Simulation summary

Ba2LaPaO6 in Fm-3m, #225
functional: DFT (PBEsol)
formation energy: -3.26 eV per atom

CaTaB4C4 in P4/m, #83
functional: DFT (PBEsol)
electronic density of states near the Fermi level (within about 0.2 eV): 0.151 states/eV per atom

ScBi2FeO6 in R3, #146, applied [11-20]–[0001] shear of +6.75%
functional: LDA+U
remark: not the ground state
magnetic moment: 0.50 Bohr magnetons per atom

Ti2NbMoSi8 in Pmm2, #25
functional: PET-OMat-S (machine-learned potential)
mean atomic volume: 14.5 Å^3/atom

GeHfO4 in Cmmm, #65, uniaxial [001] strain of -1.6%
functional: DFT (PBE)
lowest zone-center optical phonon frequency (negative if imaginary): 132.9 cm-1

TaWSe4 in P-6m2, #187
functional: rev-vdW-DF2
mean atomic volume: 21.3 Å^3/atom

TlAlSSe in R3m, +1.5% biaxial strain in the (0001) plane
functional: PET-OMat-S (machine-learned potential)
remark: without LO-TO splitting
highest optical phonon frequency at Γ: 337 cm-1

rock-salt TiN in Fm-3m
functional: DFT-LDA
bulk modulus K: 319 GPa
expt.: bulk modulus 288 GPa (rock salt (B1))

ordered In0.2Ga0.4Al0.4N in Cm, #8
functional: DFT (PBE)
mean atomic volume: 12.0 Å^3/atom

PbCdS2 in P3m1, #156
functional: PET-OMAD-S (machine-learned potential)
mean atomic volume: 29.2 Å^3/atom

TaVC2 in R-3m, #166
functional: DFT (PBEsol)
calculated energy band gap: 0.00 eV

CoPdPt2Ge2Si2 in I4mm, #107, (001)-plane biaxial strain: +1%
functional: DFT (PBEsol)
calculated energy band gap: 0.00 eV

FeNiSbBr in P3m1, #156
functional: DFT-LDA
electronic density of states near the Fermi level (within about 0.2 eV): 1.297 states/eV per atom
Fermi-surface average of vF: 1.823 10⁵ m/s
spin polarization near the Fermi level: -64.37 %
maximum atom-resolved spin moment: 2.034 μ_B

Nb3MoSe8 in Pmm2, #25
functional: DFT (PBE)
calculated energy band gap: 0.00 eV

YScAlN3 in P3m1
functional: DFT (PBE)
calculated energy band gap: 0.33 eV

Ti3Nb2Ru5 in P2/m, #10, uniaxial [100] strain of -0.8%
functional: AM05
electronic density of states near the Fermi level (within about 0.2 eV): 0.706 states/eV per atom

ordered Ga0.75Al0.25As in Pmm2, #25, (100)-plane biaxial strain: -2%
functional: DFT (PBEsol)
distance from Ga to its farthest first-shell neighbor: 2.443 Å
strain along the (100) plane normal: 1.255 %

CoN2 in P-3m1
functional: vdW-DF-cx
lowest zone-center optical phonon frequency (negative if imaginary): -242.0 cm-1

titanium orthosilicate in F-43m, #216
functional: rigid-ion Morse (force field)
remark: without LO-TO splitting
highest optical phonon frequency at Γ: 1057 cm-1

SnSSe in P3m1, #156, ordered, space group P3m1, 10% unlike pairs
functional: DFT-LDA
remark: doubtful: it includes the strain energy of another functional's geometry
formation energy: -0.40 eV per atom

Co2PtNi2 in R3m
functional: r2SCAN meta-GGA
electronic density of states near the Fermi level (within about 0.2 eV): 1.023 states/eV per atom
spin polarization near the Fermi level: -73.66 %
maximum atom-resolved spin moment: 1.986 μ_B

HfMoSe3Te in P3m1, #156, (0001)-plane biaxial strain: +3%, cell clamped out of plane
functional: rev-vdW-DF2
electronic density of states near the Fermi level (within about 0.2 eV): 0.334 states/eV per atom
energy relative to the unstrained structure: 16.26 meV/atom
average in-plane normal stress (+ tensile, − compressive): 3.696 GPa

TaNF in P3m1, #156
functional: r2SCAN+rVV10
electronic density of states near the Fermi level (within about 0.2 eV): 0.824 states/eV per atom
Fermi-surface average of vF: 2.290 10⁵ m/s

ordered MoS0.75Se0.75Te0.5 in Pm, #6, (001)-plane biaxial strain: -1%
functional: PBE+D3(BJ)
mean atomic volume: 19.5 Å^3/atom

VNbO5 in Pm, #6, (001)-plane biaxial strain: +1.6%
functional: r2SCANh
calculated direct band gap: 2.357 eV

ordered CsCl0.5Br0.5 in C2/m, #12, (001)-plane biaxial strain: +1.6%
functional: DFT (PBE)
calculated energy band gap: 4.39 eV

zirconium ditelluride, 2D slab, at the lattice parameters of TiTe2
functional: DFT-LDA
lowest zone-center optical phonon frequency (negative if imaginary): 94.13 cm-1

VCrSe2 in C2/m, -2.4% uniaxial strain along [010]
functional: DFT (PBE)
lattice parameter along the a axis: 6.270 Å
b: 3.774 Å
lattice parameter c: 6.064 Å
calculated density: 6.041 g/cm3
nearest-neighbor distance averaged over all atoms: 2.579 Å
minimum first-shell distance around Cr: 2.571 Å

Pb2RuNbO6 in P4/mmm, #123
functional: r2SCAN meta-GGA
remark: doubtful: it includes the strain energy of another functional's geometry
formation energy: -1.79 eV per atom

ZrPt2Se6 in P-3m1, +2.4% biaxial strain in the (0001) plane, other dimensions held
functional: vdW-DF
calculated energy band gap: 0.00 eV

δ-tungsten mononitride, (0001)-plane biaxial strain: +1.2%
functional: DFT (PBE)
strain along the (0001) plane normal: -0.910 %

Li2MoF6 in P42/mnm
functional: PBE+U
maximum atom-resolved spin moment: 1.076 μ_B